- Fe-Al compound Fe7Al in No. 229: r2SCAN volume 12 Å³ per atom